DFT results

Calculations on Zr at the Al position (ZrAl) in wurtzite AlN in P6_3mc (charge 0, spin 1/2, about Cs symmetry, nucleus: Al with 4 N at 1.85 to 1.90 Å, 3.2 Å from the atom with the most spin, mean of 2 alike) with r2SCAN on HSE06 geometries (remark: the isotropic part lacks core polarization) yield a ²⁷Al isotropic hyperfine coupling constant of 20.4 MHz and an axial part b of the aluminum-27 hyperfine interaction (A∥ = A_iso + 2b) of 1.36 MHz.